1. MAX-phase Zr₂InN(10-10) grown on orthorhombic molybdenum diphosphide (010): r2SCAN+rVV10 interfacial work of separation 1.62 J/m2, shortest film–substrate distance 2.62 Å, contact potential difference Φ(Zr₂InN) − Φ(MoP₂) -1.10 eV
2. tetragonal Si₃Ge(112) [diamond structure (110)] grown on cubic gallium antimonide (110): r2SCAN+rVV10 interfacial work of separation 1.50 J/m2, shortest film–substrate distance 2.37 Å
3. cubic Laves phase PrPt₂(111) grown on fcc aluminum(111): r2SCAN+rVV10 interfacial work of separation 3.02 J/m2, shortest film–substrate distance 2.47 Å, contact potential difference Φ(PrPt₂) − Φ(Al) -0.22 eV
4. P-6m2 WC(10-10) on I4/mcm Co2B(101): r2SCAN+rVV10 interfacial work of separation 4.68 J/m2, shortest film–substrate distance 1.65 Å, contact potential difference Φ(WC) − Φ(Co₂B) 1.04 eV
5. tetragonal niobium phosphide (103) grown on rhombohedral GST124(0001): r2SCAN+rVV10 (remark: this method failed a lab check: work of separation) interfacial work of separation 0.55 J/m2
6. pyrochlore gadolinium stannate (110) grown on tetragonal InGaAs₂(100) [zincblende (110)]: r2SCAN+rVV10 interfacial work of separation 0.56 J/m2, shortest film–substrate distance 1.84 Å, interfacial dipole shift -0.80 eV
7. cubic vanadium nitride (100) grown on hexagonal magnesium diboride (10-11): r2SCAN+rVV10 interfacial work of separation 1.70 J/m2, shortest film–substrate distance 1.56 Å, contact potential difference Φ(VN) − Φ(MgB₂) 0.18 eV
8. Fd-3m ZnGa2O4(110) on F-43m AlAs(110): r2SCAN+rVV10 interfacial work of separation 1.88 J/m2, shortest film–substrate distance 1.79 Å, interfacial dipole shift -0.15 eV